HSE06 gives the (101) surface of LaTeSe2O (space group P4/nmm) (7.9 Å film) an ionization energy of 4.52 eV.

HISS gives a freestanding sheet of TiCl2 an ionization energy of 4.62 eV.

PBEsol predicts that the (10-10) surface of KRhSe2 (space group P-3m1) (13.2 Å film) has an ionization energy of 3.84 eV.

PBEsol+D3(BJ) predicts that the Al4PAs2Sb (1 0 0) surface (space group I-42m) (8.6 Å thick film) has an ionization energy of 4.94 eV.